Computed values

formula & symmetry & system & functional & remark & result \\
\hline
(10-10)-oriented PdGdSb surface & #186 & 3.9 Å film & HSE & - & net magnetization 2.40 Bohr magnetons per atom \\
(10-10)-oriented Ru$_{2}$Cr surface & #194 & 3.6 Å film & r²SCAN & - & electronic DOS in a window of about ±0.2 eV centered on the Fermi energy 1.085 states/eV per atom \\
Y$_{4}$AsSe$_{3}$ & #221 & neutral missing arsenic atom (V$_\text{As}$), 32-atom cell, from the pure elements & r²SCAN & - & energy of formation 4.20 eV \\
(11-20)-oriented ordered K$_{0.5}$Na$_{0.5}$CdSb surface & #164 & 7.2 Å film & PBEsol+D3 & doubtful: it includes the strain energy of another functional's geometry & surface formation energy 0.64 J m-2 \\
(100)-oriented ordered In$_{0.4}$Al$_{0.6}$P$_{0.4}$As$_{0.6}$ surface & #44 & 6.1 Å film & HSE & - & computed E$_{g}$^dir 1.267 eV \\
InZr$_{2}$N MAX phase & - & phosphorus dopant on a nitrogen site (P$_\text{N}$), 1 in 8 & PET-OMat-S (machine-learned potential) & - & substitution energy E$_{sub}$ 1.66 eV \\
Ni$_{2}$TaTe$_{2}$ & #62 & two-dimensional (2D) nanosheet, 1 layer & PBEsol+DMFT & - & largest persistent d-electron local moment in the paramagnet 0.058 μ_B; maximum instantaneous local moment of a d shell 1.014 μ_B; m*/m$_{band}$ 1.175 \\
PtS$_{2}$ & - & neutral platinum antisite on the sulfur site (Pt$_\text{S}$) in a sheet, 36-atom cell, S-rich & HSE & - & energy of formation 3.18 eV \\